Simulation summary

Mo₆PtCu (Pm3̄, cubic)
functional: PET-OMAD-S (machine-learned potential)
isotropic shear modulus μ (Hill approximation): 103.4 GPa
Young's modulus (Voigt–Reuss–Hill average): 272.6 GPa
elastic stiffness constant C11: 450.4 GPa
elastic stiffness constant C12: 150.3 GPa
elastic stiffness constant C44: 80.21 GPa
Poisson's ratio (Voigt–Reuss–Hill average): 0.319

Ga2Te2S (Cc)
functional: GAM
orientationally averaged effective hole mass (harmonic average): 0.458 m₀

half-Heusler NbIrGe (F-43m), +3% uniaxial strain along [111]
functional: PBEsol on HSE06 bands with spin–orbit coupling
isotropically averaged electron mobility μe at 300 K: 664.3 cm² V⁻¹ s⁻¹
μe along the stress axis at 300 K: 696.7 cm² V⁻¹ s⁻¹
mean electron mobility transverse to the applied stress at 300 K: 648.1 cm² V⁻¹ s⁻¹
hole mobility at 300 K averaged over x, y and z: 131.9 cm² V⁻¹ s⁻¹
hole mobility parallel to the applied stress at 300 K: 103.8 cm² V⁻¹ s⁻¹
mean hole mobility transverse to the applied stress at 300 K: 146.0 cm² V⁻¹ s⁻¹

NiSi2 (Pnnm)
functional: r2SCAN
remark: without LO-TO splitting
top zone-centre optical mode: 430 cm-1

CaReF₆ (R3̄, rhombohedral)
functional: PBEsol
largest on-site spin moment: 1.702 μB

ordered Rb₀.₂₅K₀.₅Na₀.₂₅Br (P2/m, monoclinic), under biaxial strain of +3% in the (001) plane
functional: PBEsol
theoretical min. direct gap: 3.929 eV

ordered GeS₀.₂₅Se₀.₂₅Te₀.₅ (R3m, rhombohedral), (0001)-plane biaxial strain: -1.5%, cell clamped out of plane
functional: HSE12s
theoretical min. direct gap: 0.833 eV
strain energy Es: 4.601 meV/atom
average in-plane stress (tensile positive): -2.054 GPa

Mg2BeP2 (P3m1)
functional: TASK
remark: doubtful
orientationally averaged effective hole mass (harmonic average): 0.489 m₀

RbPtF₆ (R3̄m, rhombohedral)
functional: rVV10
remark: doubtful: the cell's symmetry or starting geometry may have kept it from a lower structure
density of states within about 0.2 eV of the Fermi energy: 1.448 states/eV per atom

Sc3RhAl3Sn2 (P-62m)
functional: PET-OMat-S (machine-learned potential)
enthalpy of formation: -0.7 eV/atom

BaCuO₂ (Cmcm, orthorhombic)
functional: HSE06
total magnetic moment per atom: 0.2 μ_B/atom

Sr₂PdGa₃ (P6̄m2, hexagonal)
functional: PBEsol
enthalpy of formation: -0.6 eV/atom